Relaxed structures from a DFT study of interstitial Ge near the interface of HfO2/SiO2 on Si0.75Ge0.25(001) strained to Si

They can include metastable forms and reference structures, such as a clean host or a free molecule. Learned potentials proposed many of the starting structures, and made any amorphous part.

A periodic cell (Ge23H4Hf33O130Si100, charge -2), relaxed in r2SCAN:
290
Lattice="10.8885 0 0 0 10.8885 0 1.0626 -0.3853 38.1647" pbc="T T T"
O 8.312 8.179 0.106
Si 9.48 9.315 0.246
Si 1.786 1.933 0.304
Si 4.041 9.405 0.324
Si 7.272 6.979 0.429
Si 1.944 7.078 0.416
Si 7.49 1.865 0.583
Si 9.163 3.596 0.552
Si 4.152 4.038 0.636
Ge 2.895 0.168 1.566
Si 0.204 8.176 1.587
Ge 5.583 8.164 1.628
Si 8.506 0.088 1.682
Ge 0.142 2.786 1.756
Si 5.717 2.797 1.834
Ge 8.339 5.417 1.809
Si 2.949 5.561 1.911
Si 1.543 9.606 2.986
Ge 7 9.627 3.002
Si 4.309 1.398 3.075
Si 9.794 6.836 3.064
Si 9.809 1.334 3.186
Ge 1.461 4.234 3.173
Si 4.336 6.882 3.215
Si 6.963 4.155 3.264
Ge 8.377 8.198 4.416
Si 2.918 8.296 4.425
Si 0.273 -0.002 4.501
Si 5.619 0.045 4.453
Si 8.405 2.748 4.479
Ge 2.922 2.769 4.451
Si 5.65 5.533 4.59
Si 0.14 5.559 4.568
Si 7.003 1.4 5.788
Si 4.263 4.149 5.849
Si 1.574 6.914 5.802
Si 9.75 9.562 5.811
Si 1.582 1.393 5.878
Si 9.714 4.129 5.896
Si 7.032 6.873 5.911
Si 4.282 9.594 5.864
Ge 8.369 0.04 7.176
Si 2.962 0.087 7.234
Ge 5.622 2.745 7.175
Si 0.212 2.763 7.222
Ge 2.908 5.53 7.203
Si 8.387 5.511 7.246
Si 5.648 8.227 7.233
Ge 11.068 8.191 7.212
Si 4.302 1.412 8.633
Si 9.739 1.399 8.577
Si 1.548 4.146 8.592
Ge 6.981 4.151 8.6
Si 4.315 6.846 8.601
Si 9.727 6.835 8.643
Ge 1.565 9.602 8.598
Si 7.013 9.575 8.602
Si 2.958 2.836 9.93
Si 11.03 0.035 9.952
Si 5.693 0.061 9.962
Ge 8.355 2.723 9.984
Si 5.617 5.497 9.992
Si 11.094 5.48 9.978
Ge 2.96 8.199 9.995
Si 8.364 8.219 9.971
Si 1.558 1.431 11.155
Si 9.701 4.142 11.309
Si 6.986 6.86 11.313
Si 4.379 9.587 11.315
Si 7 1.364 11.432
Si 4.305 4.141 11.404
Si 1.556 6.829 11.364
Si 9.69 9.575 11.389
Ge 2.961 0.133 12.52
Ge 11.054 2.683 12.559
Ge 8.334 5.5 12.703
Si 2.97 5.557 12.732
Si 11.089 8.204 12.703
Si 8.333 0 12.824
Si 5.656 2.751 12.784
Ge 5.68 8.213 12.769
Ge 1.556 4.09 13.908
Si 1.646 9.62 13.886
Si 4.285 1.347 14.096
Si 9.772 1.339 14.082
Si 9.739 6.865 14.096
Si 6.986 4.126 14.168
Si 4.234 6.932 14.204
Ge 7.031 9.543 14.373
Si 2.633 2.511 15.238
Si 10.91 5.228 15.248
Si 0.543 0.191 15.309
Si 8.71 2.992 15.321
Si 3.254 8.786 15.358
Si 5.043 10.432 15.415
Si 5.837 5.77 15.452
Si 8.243 7.844 15.632
O 1.562 1.389 15.772
O 9.812 4.117 15.833
O 7.05 6.766 15.917
H 0.79 5.84 16.354
O 3.068 3.308 16.59
O 8.152 2.21 16.651
O 11.177 10.25 16.716
H 5.282 -0.027 16.825
O 2.459 8.639 16.828
O 5.117 5.391 16.872
O 8.893 8.079 17.133
Si 1.264 9.357 17.678
Si 2.585 3.373 18.127
O 6.45 3.523 18.091
Si 7.844 2.699 18.157
O 1.055 3.958 18.239
O 10.023 5.898 18.169
Si 5.299 4.642 18.279
Si 9.779 7.49 18.361
O 11.209 8.246 18.39
O 9.21 3.451 18.66
O 2.684 1.896 18.753
O 3.809 4.222 18.805
Si 10.488 4.473 18.806
O 1.958 10.254 18.837
O 7.457 1.455 19.091
O 5.934 5.573 19.447
Si 2.067 0.743 19.684
O 8.988 7.718 19.79
O 0.564 1.262 20.047
O 6.668 10.026 20.112
Si 7.534 0.501 20.38
O 10.715 4.714 20.38
O 9.132 0.217 20.567
O 2.928 0.548 21.03
Si 6.376 5.159 20.953
Si 10.38 1.003 21.201
O 7.817 4.493 21.217
Si 9.179 7.96 21.383
Hf 5.983 8.76 21.445
O 5.27 4.124 21.575
O 6.377 6.626 21.666
O 10.353 8.917 21.743
O 7.082 1.168 21.77
O 3.235 5.714 21.82
O 10.016 2.385 22.042
Hf 9.7 4.431 21.982
O 4.128 8.184 22.001
O 9.302 6.547 22.228
O 7.84 8.543 22.206
O 2.834 3.106 22.308
Si 3.878 4.322 22.339
O 1.53 7.65 22.302
O 11.021 0.244 22.484
Si 2.998 7.147 22.515
O 5.398 10.221 22.704
Hf 3.141 1.001 22.951
O 11.277 4.785 23.289
Hf 0.681 9.198 23.276
O 2.57 9.911 23.414
Hf 7.564 6.61 23.488
Hf 6.591 0.801 23.661
O 4.926 1.921 23.676
O 1.562 1.779 23.877
O 3.836 4.545 24.001
O 6.446 4.979 23.954
Hf 10.417 1.5 24.107
O 8.398 1.948 24.133
O 8.84 4.836 24.095
O 3.335 7.17 24.188
O 5.861 7.585 24.182
Hf 1.831 3.786 24.314
Hf 4.416 9.169 24.27
O 11.453 7.796 24.813
Hf 10.42 5.998 24.877
O 8.73 7.43 24.924
O 10.634 10.56 24.878
O 6.198 10.104 25.03
Hf 7.468 3.566 25.134
Hf 5.019 5.895 25.127
O 3.693 0.299 25.164
O 10.974 3.053 25.392
O 1.37 5.45 25.609
O 6.557 1.641 25.661
Hf 4.498 2.172 25.783
O 2.677 2.991 26.06
O 5.569 3.991 26.076
Hf 2.139 7.284 26.172
O 3.698 8.736 26.176
O 6.691 6.258 26.443
O 3.751 6 26.666
O 8.587 9.747 26.652
O 9.788 5.976 26.754
Hf 8.291 7.574 26.917
Hf 10.503 10.39 26.933
Hf 6.768 10.6 26.887
O 1.441 0.751 26.999
O 7.988 3.744 27.012
O 1.263 9.091 27.023
Hf 3.009 10.444 27.048
O 9.912 1.43 27.143
Hf 0.919 2.692 27.284
O 4.698 0.857 27.447
O 6.529 8.753 27.707
Hf 6.494 4.905 28.007
O 1.928 6.88 28.229
O 9.959 7.923 28.168
O 7.265 1.112 28.287
O 10.365 3.893 28.332
Hf 8.858 2.474 28.479
O 2.196 3.79 28.464
O 4.858 3.715 28.605
Hf 3.379 5.449 28.659
O 8.002 6.17 28.685
Hf 9.936 5.831 28.888
O 5.223 6.384 29.002
O 2.729 9.707 29.042
O 10.586 10.31 29.013
Hf 11.693 8.485 29.135
Hf 5.554 1.865 29.194
O 0.865 1.841 29.485
O 7.29 3.479 29.478
Hf 5.82 8.296 29.544
O 5.412 10.432 29.726
O 3.69 1.47 29.957
Hf 2.315 2.928 30.306
O 11.045 6.894 30.267
O 9.226 1.846 30.386
O 2.893 5.082 30.546
O 7.432 8.237 30.555
Hf 10.839 0.459 30.731
Hf 3.652 10.342 30.654
O 9.528 4.618 30.879
O 11.695 9.313 31.048
O 4.456 8.46 31.055
O 5.855 2.372 31.198
Hf 7.889 3.206 31.476
O 1.861 0.788 31.717
O 1.049 3.635 31.796
O 3.482 3.267 32.146
Si 10.569 4.453 32.093
Si 7.726 8.395 32.135
O 7.073 4.895 32.193
Hf 11.17 7.816 32.315
Si 4.801 2.4 32.428
O 2.414 7.121 32.403
O 9.179 7.816 32.424
O 9.853 0.114 32.474
Hf 2.522 5.099 32.624
O 7.462 9.924 32.568
O 4.212 0.901 32.736
O 7.778 1.703 32.733
O 11.241 5.755 32.764
O 3.081 9.704 32.831
O 6.496 7.556 32.901
Si 8.379 0.271 33.122
Si 2.667 0.354 33.077
O 4.76 5.876 33.116
Hf 4.065 7.884 33.097
O 9.773 3.539 33.205
Si 6.415 5.9 33.24
O 5.54 3.017 33.688
O 11.274 8.689 34.107
O 1.97 0.733 34.445
O 2.436 5.199 34.597
O 7.355 5.854 34.59
O 8.173 0.186 34.751
Si 10.051 3.434 34.854
O 3.483 7.573 34.985
O 11.566 2.855 35.169
O 3.531 2.551 35.278
Si 5.125 2.937 35.257
O 9.801 4.946 35.356
O 9.351 7.493 35.434
Si 2.033 1.96 35.526
O 8.841 2.578 35.459
Si 8.634 6.058 35.578
Si 2.502 6.434 35.64
Si 10.849 8.162 35.567
Si 7.794 1.374 35.789
O 6.222 1.855 35.815
O 5.319 4.419 35.773
O 1.02 7.007 35.967
O 10.871 9.242 36.81
O 2.032 1.361 37.025
O 2.935 5.873 37.129
O 8.036 5.89 37.101
Ge 5.577 5.497 37.204
H 5.714 9.502 37.219
O 8.102 0.868 37.279
H 10.651 3.657 37.371
O 4.074 2.595 38.142
O 3.85 8.025 38.127

A periodic cell (Ge23H4Hf33O130Si100, charge -2), relaxed in r2SCAN:
290
Lattice="10.8885 0 0 0 10.8885 0 1.0626 -0.3853 38.1647" pbc="T T T"
O 2.973 2.867 0.019
Si 4.217 4.059 0.126
O 8.234 7.982 0.103
Si 9.37 9.155 0.229
Si 1.718 1.895 0.333
Si 2.046 7.086 0.359
Si 4.131 9.421 0.404
Si 9.004 3.724 0.525
Si 7.467 1.884 0.572
Si 7.172 6.959 0.875
Si 0.251 8.152 1.536
Ge 2.866 0.14 1.589
Si 8.499 0.053 1.615
Si 5.625 2.804 1.705
Ge 0.085 2.863 1.703
Si 3.107 5.502 1.673
Ge 5.596 8.312 1.884
Ge 8.445 5.434 2.084
Ge 1.579 4.24 3.04
Si 1.54 9.572 2.993
Si 9.818 1.331 3.112
Si 4.34 1.389 3.053
Ge 7.079 9.725 3.124
Si 6.916 4.067 3.243
Si 4.316 6.817 3.193
Si 9.958 6.851 3.159
Ge 2.954 2.776 4.416
Si 2.914 8.23 4.429
Ge 8.453 8.209 4.449
Si 0.27 0.012 4.481
Si 5.643 0.096 4.514
Si 8.395 2.707 4.454
Si 0.305 5.51 4.571
Si 5.663 5.497 4.585
Si 1.61 1.399 5.845
Si 7.033 1.413 5.846
Si 9.762 4.105 5.836
Si 4.31 9.557 5.842
Si 9.791 9.579 5.843
Si 4.284 4.13 5.86
Si 1.631 6.885 5.867
Si 7.069 6.851 5.884
Ge 8.396 0.034 7.218
Si 2.986 0.07 7.213
Si 0.24 2.753 7.22
Ge 5.656 2.765 7.217
Si 8.435 5.489 7.226
Ge 0.215 8.185 7.236
Si 5.687 8.206 7.235
Ge 2.966 5.509 7.257
Si 4.323 1.399 8.63
Si 9.774 1.399 8.6
Si 1.574 4.128 8.607
Ge 7.027 4.162 8.621
Si 4.367 6.838 8.634
Si 9.749 6.825 8.647
Ge 1.603 9.599 8.608
Si 7.039 9.557 8.62
Si 11.067 0.025 9.98
Si 5.714 0.051 9.982
Ge 8.384 2.727 10.01
Si 2.979 2.814 9.954
Si 5.668 5.491 10.037
Si 11.121 5.473 9.999
Ge 2.992 8.2 10.017
Si 8.387 8.202 9.999
Si 1.588 1.419 11.191
Si 9.73 4.138 11.337
Si 4.401 9.586 11.343
Si 7.025 1.362 11.448
Si 4.333 4.125 11.424
Si 1.586 6.826 11.38
Si 7.021 6.857 11.359
Si 9.719 9.56 11.411
Ge 2.988 0.125 12.566
Ge 11.083 2.681 12.593
Ge 8.367 5.495 12.748
Si 11.118 8.194 12.737
Si 5.683 2.741 12.82
Si 2.995 5.546 12.757
Ge 5.706 8.217 12.804
Si 8.355 -0.008 12.851
Ge 1.581 4.088 13.943
Si 1.67 9.61 13.925
Si 4.312 1.341 14.141
Si 9.792 1.337 14.108
Si 9.767 6.863 14.14
Si 7.01 4.121 14.203
Si 4.255 6.927 14.228
Ge 7.049 9.546 14.409
Si 0.561 0.185 15.341
Si 2.652 2.504 15.275
Si 10.938 5.223 15.293
Si 8.732 2.987 15.355
Si 3.273 8.772 15.403
Si 5.854 5.768 15.481
Si 5.065 10.424 15.469
Si 8.255 7.844 15.662
O 1.584 1.379 15.81
O 9.838 4.109 15.87
O 7.068 6.76 15.955
H 0.82 5.825 16.403
O 3.079 3.306 16.626
O 8.17 2.204 16.684
O 11.188 10.241 16.745
H 5.295 -0.039 16.882
O 5.114 5.397 16.894
O 2.47 8.627 16.87
O 8.901 8.09 17.163
Si 1.27 9.348 17.709
O 6.457 3.532 18.102
Si 7.848 2.706 18.181
Si 2.589 3.376 18.159
O 10.022 5.9 18.19
O 1.059 3.959 18.27
Si 5.301 4.646 18.298
Si 9.78 7.491 18.388
O 11.214 8.241 18.425
O 9.212 3.455 18.694
O 2.685 1.899 18.787
O 3.815 4.225 18.835
Si 10.491 4.478 18.831
O 1.959 10.253 18.864
O 7.448 1.465 19.113
O 5.937 5.581 19.462
Si 2.058 0.744 19.705
O 8.98 7.719 19.811
O 11.441 1.262 20.062
O 6.66 10.037 20.131
Si 7.522 0.515 20.402
O 10.717 4.727 20.403
O 9.117 0.231 20.602
Si 6.369 5.169 20.97
O 2.916 0.543 21.052
Si 10.374 1.012 21.224
O 7.809 4.504 21.238
Si 9.169 7.969 21.402
Hf 5.978 8.772 21.462
O 5.26 4.133 21.587
O 6.368 6.638 21.679
O 7.053 1.187 21.785
O 3.223 5.724 21.811
O 10.339 8.932 21.755
Hf 9.693 4.436 21.998
O 4.125 8.194 22.017
O 10.011 2.394 22.066
O 9.295 6.557 22.249
O 7.83 8.553 22.226
O 2.824 3.111 22.319
Si 3.862 4.334 22.342
O 1.524 7.666 22.295
O 11.023 0.255 22.501
Si 2.987 7.154 22.515
O 5.364 10.248 22.71
Hf 3.124 1.002 22.963
O 11.272 4.795 23.299
Hf 0.669 9.202 23.286
O 2.559 9.914 23.436
Hf 7.557 6.611 23.502
Hf 6.557 0.821 23.673
O 4.887 1.938 23.716
O 1.559 1.785 23.892
O 3.815 4.57 23.999
O 6.444 4.978 23.958
Hf 10.408 1.5 24.136
O 8.385 1.944 24.147
O 8.835 4.833 24.103
O 3.324 7.177 24.187
O 5.854 7.587 24.198
Hf 1.819 3.799 24.326
Hf 4.411 9.164 24.27
O 11.44 7.788 24.808
Hf 10.406 5.997 24.894
O 8.714 7.423 24.945
O 10.608 10.548 24.879
O 6.198 10.115 25.012
Hf 5.016 5.889 25.135
O 3.69 0.309 25.175
Hf 7.468 3.572 25.152
O 10.971 3.058 25.403
O 1.36 5.449 25.621
O 6.552 1.638 25.678
Hf 4.512 2.168 25.849
O 2.688 2.977 26.046
O 5.558 3.975 26.069
Hf 2.137 7.285 26.162
O 3.689 8.749 26.169
O 6.686 6.222 26.46
O 3.739 5.997 26.649
O 8.566 9.722 26.664
O 9.767 5.956 26.764
Hf 8.271 7.547 26.94
Hf 10.484 10.369 26.941
Hf 6.778 10.595 26.884
O 1.419 0.742 26.974
O 7.977 3.727 27.028
O 1.251 9.085 27.003
Hf 2.981 10.444 27.049
O 9.886 1.408 27.118
Hf 0.912 2.683 27.306
O 4.667 0.847 27.465
O 6.437 8.766 27.659
Hf 6.485 4.878 28.053
O 1.944 6.893 28.214
O 9.948 7.915 28.159
O 7.245 1.069 28.306
O 10.352 3.869 28.334
O 2.199 3.78 28.447
Hf 8.846 2.439 28.484
O 4.862 3.655 28.594
Hf 3.37 5.446 28.651
O 7.995 6.146 28.701
Hf 9.928 5.809 28.908
O 5.216 6.366 28.979
O 2.711 9.719 29.003
O 10.581 10.307 29.01
Hf 11.69 8.474 29.126
Hf 5.561 1.826 29.306
O 0.876 1.837 29.469
O 7.269 3.391 29.477
Hf 5.75 8.321 29.516
O 5.372 10.46 29.761
O 3.671 1.471 29.975
O 11.06 6.884 30.237
Hf 2.32 2.944 30.32
O 9.229 1.846 30.386
O 7.425 8.346 30.41
O 2.868 5.09 30.513
Hf 10.86 0.455 30.736
Hf 3.574 10.344 30.656
O 9.51 4.639 30.862
O 4.348 8.445 30.967
O 11.749 9.324 31.026
O 5.828 2.354 31.307
Hf 7.896 3.194 31.488
O 1.886 0.811 31.73
O 6.799 4.881 31.715
O 1.034 3.652 31.778
Si 7.707 8.437 32.004
O 3.49 3.324 32.137
Si 10.552 4.465 32.084
Hf 11.153 7.835 32.313
O 9.16 7.854 32.264
O 9.837 0.099 32.424
O 2.375 7.157 32.393
O 7.434 9.94 32.503
Si 4.802 2.505 32.575
Hf 2.512 5.132 32.618
O 6.436 7.567 32.666
O 7.764 1.695 32.758
O 11.211 5.772 32.754
O 3.145 9.765 32.794
O 4.201 1.021 32.916
Si 6.371 5.884 32.877
O 4.712 5.903 32.994
Si 8.372 0.25 33.108
Si 2.682 0.398 33.12
O 9.728 3.519 33.143
Hf 4.045 7.903 33.076
O 5.44 3.234 33.865
O 7.584 5.704 33.926
O 11.189 8.729 34.066
O 1.871 0.656 34.453
O 2.48 5.179 34.57
O 8.23 0.089 34.727
Si 9.991 3.39 34.825
O 3.449 7.583 34.928
O 11.5 2.8 35.148
O 9.269 7.422 35.238
O 3.448 2.443 35.268
O 9.742 4.903 35.292
Si 8.503 5.99 35.258
O 8.77 2.511 35.353
Si 5.053 2.785 35.419
Si 10.737 8.095 35.493
O 6.166 1.589 35.636
Si 1.944 1.88 35.551
Si 2.469 6.437 35.603
Si 7.775 1.279 35.745
O 11.839 6.955 35.792
O 7.423 5.846 36.391
O 5.216 3.882 36.554
O 10.736 9.1 36.789
O 1.945 1.285 37.046
O 2.86 5.942 37.09
O 8.099 0.875 37.256
H 10.655 3.749 37.392
H 5.893 9.574 37.371
Ge 7.486 4.703 37.865
O 4.096 7.928 38.063

A periodic cell (Ge23H4Hf33O130Si100, charge -1, net moment 1 μB), relaxed in r2SCAN:
290
Lattice="10.8885 0 0 0 10.8885 0 1.0626 -0.3853 38.1647" pbc="T T T"
O 8.315 8.179 0.104
Si 9.482 9.317 0.241
Si 1.785 1.932 0.297
Si 4.041 9.403 0.313
Si 7.275 6.98 0.423
Si 1.944 7.076 0.413
Si 9.165 3.599 0.541
Si 7.491 1.866 0.575
Si 4.151 4.037 0.627
Ge 2.897 0.168 1.558
Si 0.205 8.178 1.583
Ge 5.584 8.164 1.62
Si 8.505 0.088 1.679
Ge 0.142 2.788 1.749
Si 5.717 2.799 1.829
Ge 8.342 5.418 1.804
Si 2.952 5.558 1.908
Si 1.544 9.609 2.98
Ge 6.997 9.627 2.995
Si 4.307 1.4 3.069
Si 9.794 6.839 3.06
Si 9.808 1.337 3.18
Ge 1.461 4.234 3.167
Si 4.337 6.883 3.209
Si 6.965 4.157 3.258
Si 5.619 0.046 4.449
Ge 2.92 2.773 4.447
Ge 8.375 8.203 4.412
Si 2.919 8.297 4.422
Si 0.272 0.001 4.498
Si 8.403 2.752 4.479
Si 5.652 5.534 4.588
Si 0.141 5.56 4.564
Si 7.002 1.401 5.785
Si 4.262 4.151 5.845
Si 1.575 6.915 5.799
Si 9.748 9.565 5.807
Si 1.581 1.397 5.875
Si 9.715 4.132 5.893
Si 7.033 6.877 5.907
Si 4.283 9.595 5.86
Ge 8.368 0.043 7.176
Si 2.962 0.088 7.233
Ge 5.623 2.748 7.174
Si 0.213 2.766 7.225
Ge 2.908 5.532 7.203
Si 8.386 5.513 7.247
Si 5.648 8.231 7.234
Ge 11.068 8.194 7.21
Si 4.301 1.415 8.631
Si 9.737 1.403 8.578
Si 1.549 4.149 8.592
Ge 6.98 4.153 8.599
Si 9.726 6.84 8.642
Si 4.313 6.851 8.602
Ge 1.563 9.605 8.596
Si 7.013 9.579 8.602
Si 2.957 2.838 9.934
Si 11.03 0.038 9.955
Si 5.692 0.066 9.964
Ge 8.352 2.729 9.987
Si 5.617 5.5 9.994
Si 11.094 5.485 9.98
Ge 2.956 8.204 9.998
Si 8.363 8.223 9.975
Si 1.557 1.434 11.158
Si 9.7 4.147 11.311
Si 6.985 6.865 11.315
Si 4.376 9.593 11.316
Si 6.997 1.371 11.434
Si 4.303 4.144 11.405
Si 1.555 6.834 11.366
Si 9.689 9.578 11.392
Ge 2.96 0.139 12.526
Ge 11.053 2.689 12.564
Ge 8.333 5.507 12.709
Si 2.967 5.56 12.736
Si 11.087 8.208 12.709
Si 8.33 0.005 12.829
Si 5.654 2.755 12.791
Ge 5.678 8.219 12.772
Ge 1.553 4.095 13.914
Si 1.645 9.624 13.89
Si 9.769 1.346 14.085
Si 4.283 1.352 14.103
Si 9.737 6.872 14.104
Si 6.985 4.131 14.172
Si 4.232 6.935 14.206
Ge 7.026 9.55 14.377
Si 2.63 2.515 15.245
Si 0.54 0.196 15.313
Si 8.708 2.998 15.327
Si 10.909 5.234 15.257
Si 3.252 8.787 15.362
Si 5.041 10.436 15.426
Si 5.835 5.774 15.456
Si 8.237 7.851 15.638
O 1.56 1.392 15.779
O 9.81 4.123 15.839
O 7.047 6.771 15.922
H 0.789 5.847 16.363
O 3.067 3.315 16.593
O 8.148 2.216 16.656
O 11.17 10.249 16.715
H 5.278 -0.023 16.836
O 2.453 8.637 16.829
O 5.113 5.393 16.875
O 8.886 8.089 17.14
Si 1.257 9.357 17.675
Si 2.581 3.384 18.128
O 6.445 3.525 18.101
Si 7.842 2.706 18.162
O 1.051 3.968 18.237
O 10.012 5.906 18.173
Si 5.295 4.647 18.282
Si 9.771 7.498 18.365
O 11.204 8.249 18.394
O 9.207 3.458 18.666
O 2.677 1.906 18.754
O 3.805 4.231 18.811
Si 10.484 4.481 18.805
O 1.953 10.258 18.829
O 7.462 1.46 19.096
O 5.932 5.583 19.447
Si 2.054 0.748 19.67
O 8.984 7.731 19.796
O 11.439 1.264 20.037
O 6.66 10.038 20.124
Si 7.525 0.515 20.389
O 10.716 4.722 20.379
O 9.119 0.224 20.6
O 2.915 0.547 21.019
Si 6.373 5.167 20.951
Si 10.38 1.009 21.204
O 7.815 4.503 21.221
Si 9.174 7.97 21.388
Hf 5.982 8.765 21.448
O 5.268 4.13 21.573
O 6.372 6.633 21.668
O 7.056 1.189 21.773
O 3.232 5.725 21.81
O 10.343 8.93 21.758
O 10.02 2.392 22.05
Hf 9.699 4.439 21.976
O 4.13 8.194 22.025
O 9.3 6.555 22.231
O 7.833 8.549 22.214
O 2.83 3.112 22.302
Si 3.872 4.331 22.327
O 1.528 7.66 22.304
O 11.044 0.257 22.481
Si 2.994 7.152 22.517
O 5.38 10.237 22.711
Hf 3.126 0.998 22.927
O 11.278 4.795 23.288
Hf 0.679 9.204 23.281
O 2.571 9.918 23.424
Hf 7.564 6.61 23.487
Hf 6.57 0.81 23.659
O 4.889 1.918 23.696
O 1.576 1.786 23.881
O 3.828 4.558 23.989
O 6.451 4.977 23.951
Hf 10.422 1.506 24.103
O 8.397 1.941 24.137
O 8.844 4.836 24.096
O 3.331 7.171 24.193
O 5.86 7.583 24.191
Hf 1.829 3.8 24.307
Hf 4.419 9.163 24.268
O 11.455 7.799 24.818
Hf 10.42 6.003 24.877
O 8.729 7.427 24.927
O 10.634 10.566 24.874
O 6.21 10.106 25.022
Hf 7.481 3.569 25.134
Hf 5.02 5.887 25.123
O 3.698 0.293 25.189
O 10.982 3.053 25.39
O 1.371 5.449 25.611
O 6.558 1.638 25.661
Hf 4.513 2.163 25.81
O 2.696 2.984 26.039
O 5.572 3.976 26.06
Hf 2.146 7.281 26.169
O 3.705 8.739 26.179
O 6.696 6.243 26.445
O 8.602 9.737 26.649
O 3.755 5.992 26.662
O 9.785 5.968 26.754
Hf 8.296 7.557 26.92
Hf 10.518 10.39 26.931
Hf 6.807 10.593 26.878
O 1.45 0.746 26.991
O 7.99 3.734 27.016
O 1.272 9.088 27.024
O 9.918 1.426 27.142
Hf 3.007 10.434 27.063
Hf 0.925 2.688 27.282
O 4.685 0.858 27.457
O 6.519 8.763 27.699
Hf 6.501 4.896 28.012
O 1.94 6.877 28.228
O 9.962 7.909 28.172
O 7.265 1.105 28.282
O 10.373 3.886 28.328
Hf 8.868 2.468 28.487
O 2.211 3.775 28.454
O 4.876 3.676 28.575
Hf 3.378 5.443 28.656
O 8.004 6.162 28.687
Hf 9.939 5.822 28.897
O 5.227 6.368 29
O 2.737 9.704 29.047
O 10.592 10.303 29.007
Hf 11.695 8.477 29.138
Hf 5.566 1.852 29.22
O 0.87 1.833 29.478
O 7.298 3.468 29.485
Hf 5.819 8.289 29.545
O 5.418 10.43 29.735
O 3.697 1.464 29.967
Hf 2.318 2.919 30.308
O 11.056 6.882 30.264
O 9.233 1.837 30.387
O 2.904 5.064 30.539
O 7.432 8.23 30.548
Hf 10.843 0.449 30.733
Hf 3.658 10.336 30.666
O 9.533 4.616 30.871
O 4.458 8.451 31.05
O 11.695 9.305 31.045
O 5.859 2.366 31.208
Hf 7.899 3.201 31.489
O 1.862 0.781 31.716
O 1.051 3.631 31.792
Si 10.573 4.45 32.089
Si 7.728 8.385 32.13
O 3.482 3.259 32.151
O 7.074 4.888 32.192
Hf 11.173 7.809 32.319
Si 4.8 2.392 32.437
O 2.419 7.113 32.398
O 9.181 7.804 32.415
O 9.856 0.104 32.472
Hf 2.527 5.092 32.627
O 7.466 9.914 32.562
O 4.212 0.891 32.736
O 7.783 1.692 32.733
O 11.244 5.75 32.763
O 3.081 9.696 32.826
O 6.496 7.547 32.893
Si 2.665 0.346 33.079
Si 8.382 0.26 33.122
O 4.759 5.868 33.114
Hf 4.067 7.876 33.099
O 9.767 3.536 33.194
Si 6.415 5.893 33.239
O 5.544 3.008 33.692
O 11.277 8.684 34.105
O 1.966 0.725 34.445
O 2.435 5.193 34.596
O 7.353 5.851 34.589
O 8.17 0.176 34.75
Si 10.047 3.428 34.846
O 3.483 7.566 34.983
O 11.563 2.851 35.157
O 3.529 2.544 35.274
Si 5.123 2.93 35.26
O 9.799 4.94 35.348
O 8.838 2.571 35.448
O 9.353 7.489 35.43
Si 2.03 1.957 35.521
Si 8.635 6.055 35.574
Si 2.501 6.428 35.64
Si 10.85 8.159 35.566
Si 7.792 1.367 35.785
O 6.221 1.849 35.82
O 5.315 4.415 35.77
O 1.02 7.003 35.968
O 10.872 9.242 36.805
O 2.026 1.362 37.022
O 2.937 5.868 37.128
O 8.038 5.888 37.097
Ge 5.579 5.497 37.194
H 5.715 9.498 37.208
O 8.107 0.864 37.274
H 10.652 3.659 37.36
O 4.073 2.594 38.136
O 3.85 8.022 38.123
